First-principles data

When He interstitial at the (111) coherent twin boundary in silicon carbide (space group No. 216) (rotational twin, charge state 0) is calculated with r²SCAN, the Bader charge of He (on the lowest site in the fault) is -0.10 e, the distance from He to its nearest atom (on the lowest site in the fault) is 2.012 Å, the Bader charge of He (far from the fault) is -0.12 e, the distance from He to its nearest atom (far from the fault) is 1.945 Å and the relaxation volume (far from the fault) is 3.9 Å³.
When one He atom in Si36F8O68 model of FSG (SiOF) containing 7 atom % F (most favorable site in one cell, center to nearest glass atom 3.12 Å before insertion, shortest contact after insertion 3.14 Å for He–O, no thermal motion) is calculated with r2SCAN+rVV10 (remark: the glass is a bond-switching model), the Bader charge of He is -0.01 e, the largest displacement of an atom of the glass is 0.03 Å and the strain energy of the glass is 0.00 eV.
We ran r2SCAN+rVV10 on one He atom in amorphous SiBCN with 8% H (modelled as Si28B24N54C8H10) (at one cell's lowest site, centred 3.03 Å from the nearest atom of the undisturbed glass, closest contact He to H 3.03 Å, at rest) (remark: the glass is a bond-switching model) and found that its Bader charge of He is -0.01 e, its largest displacement of an atom of the glass is 0.01 Å and its strain energy of the glass is 0.00 eV.
We ran r2SCAN+rVV10 on one He atom in glassy HfO2 (at the TS, bottleneck of one cell, ring = 4 Hf + 4 O, d(bottleneck center–nearest atom) = 1.38 Å in the unperturbed host, guest–host d_min = 1.94 Å for He···O) (remark: a learned potential made the glass; bonds of the glass change) and found that its Bader charge of He is -0.04 e, its largest displacement of an atom of the glass is 0.69 Å and its strain energy of the glass is 0.89 eV.
We ran r2SCAN+rVV10 on one He atom in methyl-terminated OSG (SiCOH) with Me/Si = 1.0 (Si22C22O33H66 cell) (most favorable site in one cell, center to nearest glass atom 2.4 Å before insertion, shortest contact after insertion 2.50 Å for He–H, no thermal motion) (remark: the glass is a bond-switching model) and found that its Bader charge of He is -0.01 e, its largest displacement of an atom of the glass is 0.11 Å and its strain energy of the glass is 0.00 eV.
We ran r2SCAN+rVV10 on one He atom in hydrogenated amorphous SiCN with 39 atomic percent hydrogen (simulated as Si36N22C28H54) (saddle point at a single cell's diffusion bottleneck, whose center is 1.96 Å from the closest atom of the guest-free glass, closest contact d(He–H) = 2.09 Å) (remark: the glass is a bond-switching model) and found that its Bader charge of He is -0.02 e, its largest displacement of an atom of the glass is 0.25 Å and its strain energy of the glass is 0.01 eV.
We ran r2SCAN+rVV10 on one He atom in glassy Ta2O5 (most favorable site in one cell, center to nearest glass atom 2.41 Å before insertion, shortest contact after insertion 2.46 Å for He–O, no thermal motion) (remark: a learned potential made the glass) and found that its Bader charge of He is -0.02 e, its largest displacement of an atom of the glass is 0.06 Å and its strain energy of the glass is 0.01 eV.
When one He atom in amorphous SiOCN (hydrogen content 11 at.%, cell composition Si40O40N18C10H14) (most favorable site in one cell, center to nearest glass atom 2.69 Å before insertion, shortest contact after insertion 2.69 Å for He–H, no thermal motion) is calculated with r2SCAN+rVV10 (remark: the glass is a bond-switching model), the Bader charge of He is -0.01 e, the largest displacement of an atom of the glass is 0.01 Å and the strain energy of the glass is 0.00 eV.
When one He atom in amorphous ZrSiO4 (at one cell's lowest site, centred 2.53 Å from the nearest atom of the undisturbed glass, closest contact He to O 2.56 Å, at rest) is calculated with r2SCAN+rVV10 (remark: a learned potential made the glass), the Bader charge of He is -0.02 e, the largest displacement of an atom of the glass is 0.04 Å and the strain energy of the glass is 0.00 eV.
We ran r²SCAN on a He interstitial defect (He_i) in scandium trialuminide (space group No. 221) (ground-state configuration, He adjacent to 6 Al) and found that its Bader charge of He is -0.25 e and its Bader volume of He is 5.0 Å³.
When one He atom in glassy Al3O3N (most favorable site in one cell, center to nearest glass atom 2.18 Å before insertion, shortest contact after insertion 2.20 Å for He–Al, no thermal motion) is calculated with r2SCAN+rVV10 (remark: a learned potential made the glass), the Bader charge of He is -0.04 e, the largest displacement of an atom of the glass is 0.10 Å and the strain energy of the glass is 0.03 eV.
We ran r2SCAN+rVV10 on one He atom in hydrogenated amorphous SiCN with 21 atomic percent hydrogen (simulated as Si46N32C26H28) (most favorable site in one cell, center to nearest glass atom 2.59 Å before insertion, shortest contact after insertion 2.59 Å for He–H, no thermal motion) (remark: the glass is a bond-switching model) and found that its Bader charge of He is -0.01 e, its largest displacement of an atom of the glass is 0.01 Å and its strain energy of the glass is 0.00 eV.
We ran r²SCAN on He bound to the Ru vacancy in ruthenium aluminide (space group No. 221) (He with 8 Al and 6 Ru neighbors) and found that its Bader charge of He is -0.12 e and its Bader volume of He is 5.7 Å³.
We ran r²SCAN on interstitial He (He_i) diffusion in tantalum nitride (space group No. 187) (He surrounded by 2 Ta and 3 N at the rate-determining saddle point for three-dimensional diffusion) and found that its Bader charge of He is -0.08 e and its Bader volume of He is 3.0 Å³.
We ran r2SCAN+rVV10 on one He atom in a-SiN:H with 20 at.% H (Si44N62H26 model) (transition-state geometry, bottleneck of one supercell, Si6N6 ring, centered 1.3 Å from the nearest atom of the pristine host, shortest guest–host distance 1.67 Å for He···H) (remark: the glass is a bond-switching model) and found that its Bader charge of He is -0.05 e, its largest displacement of an atom of the glass is 0.41 Å and its strain energy of the glass is 0.23 eV.
We ran r2SCAN+rVV10 on one He atom in densified non-crystalline SiO2 (at the TS, bottleneck of one cell, ring = 10 Si + 10 O, d(bottleneck center–nearest atom) = 1.9 Å in the unperturbed host, guest–host d_min = 2.16 Å for He···O) (remark: the glass is a bond-switching model) and found that its Bader charge of He is -0.02 e, its largest displacement of an atom of the glass is 0.26 Å and its strain energy of the glass is 0.14 eV.